formula & symmetry & method & formation energy [eV per atom] & expt. \\
\hline
IrGe$_{2}$ & #64 & DFT-r2SCAN & -0.22 & - \\
La2Si3 & Imm2 & DFT-r2SCAN & -0.70 & - \\
Ca2MgCdS4 & P2/m & r2SCAN+rVV10 & -1.83 & - \\
Ca$_{7}$Cu$_{8}$MgO$_{16}$ & #115 & DFT-HSE06 & -1.80 & - \\
MgFe$_{2}$O$_{4}$ & #74 & DFT-r2SCAN & -2.08 & MgFe2O4 (magnesioferrite, Fd-3m): formation enthalpy = -1441.5 kJ/mol (298.15 K) \\
Sr$_{3}$Zr$_{2}$O$_{5}$S$_{2}$ & #36 & DFT-r2SCAN & -3.20 & - \\
Ba$_{2}$Ti$_{3}$TaAs$_{4}$O$_{2}$ & #65 & DFT-PBEsol & -1.55 & - \\
LaNiGa & #129 & DFT-r2SCAN & -0.55 & - \\
LaLu$_{3}$Cr$_{6}$O$_{24}$ & #2 & DFT-r2SCAN & -2.45 & - \\
Sr3Ir8Ge7Si & P4mm & DFT-r2SCAN & -0.61 & - \\
Cs8Ga27As19 & R3 & r2SCAN+rVV10 & -0.43 & - \\
ScSbO4 & P21212 & r2SCAN+rVV10 & -2.61 & - \\
Mg$_{11}$GeSe$_{8}$S$_{4}$ & #166 & DFT-r2SCAN & -1.39 & - \\
Ta3W4C3 & P-3m1 & DFT-r2SCAN & -0.15 & - \\
TlBi$_{12}$O$_{20}$ & #197 & DFT-PBEsol & -1.17 & - \\
TiNiSi & #189 & DFT-r2SCAN & -0.82 & - \\